Calculated properties

DFT-HSE06 predicts that Al2GaSc3N6 (P3m1) (at the lattice parameters of In3GaAl2N6) has a calculated band gap of 4.00 eV.
DFT-HSE06 predicts that GaCuNi2 (P4/mmm) (under +2.25% shear between [110] and [001]) has a calculated band gap of 0.00 eV.